Simulation summary

Task: estimate the HISS result for orthorhombic RbAgH₂Br₄ (010) [#23] (4.0 Å thick film).
Answer: electron affinity 2.1 eV

Q: What does r2SCAN+rVV10 give for a neutral H interstitial in CrI3 [P-31m] (24-atom cell)?
A: The M_tot per cell is 19 Bohr magnetons and the highest spin moment of any atom is 3.357 Bohr magnetons.

Task: estimate the DFT-r2SCAN result for Pb substituting for In in hexagonal Y₆PtIn₂ [#189] (1 in every 6 substituted).
Answer: unit-cell parameter a 8.672 Å, lattice parameter c 3.907 Å, mean dopant–neighbour distance over the 9 closest atoms 3.317 Å and relative change in volume per atom 0.103 %

Q: What does B3LYP give for monoclinic Ag₄Si₂SeSTe₄ [#8]?
A: The theoretical band-gap energy is 1.6 eV.

Task: estimate the DFT-HSE06 result for Se substituting for S in KAuCdS2 [P2/c] (1 in 12).
Answer: theoretical maximum bandgap in the neighbourhood of the Fermi energy 2.927 eV and theoretical energy gap between occupied and unoccupied states 2.927 eV

Task: estimate the MS-B86bl result for a neutral Te antisite on the Zn site in trigonal BeZnTe₂ [#156] (36-atom supercell, referenced to the pure elements) (remark: doubtful: it includes the strain energy of another functional's geometry).
Answer: defect formation enthalpy ΔHf 3.0 eV

Q: What does DFT-r2SCAN give for a neutral native vanadium interstitial in orthorhombic VPd₄Ni₃Ge₄ [#38] (36-atom supercell, referenced to the pure elements) (remark: doubtful)?
A: The defect formation enthalpy ΔHf is 1.9 eV.

Q: What does DFT-HSE06 give for tetragonal BaGd₂PdO₅ [#127]?
A: The highest spin moment of any atom is 6.918 Bohr magnetons.

Q: What does optB88-vdW give for monoclinic Mo₉NiSi₆ [#5]?
A: The N(E) within ~0.4 eV of EF is 0.631 states/eV per atom.

Q: What does WC give for orthorhombic LaYPt₂ (110) [#38] (10.2 Å thick film)?
A: The theoretical band-gap energy is 0.0 eV.

Task: estimate the r2SCAN+rVV10 result for S substituting for Br (site 1 of 4) in MoBr3 [Pmmn] (1 in 24).
Answer: M_tot per cell 1 Bohr magnetons and highest spin moment of any atom 2.025 Bohr magnetons

Q: What does DFT-PBEsol give for trigonal BaInGe (11-20) [#156] (11.4 Å thick film)?
A: The electron work function is 3.6 eV.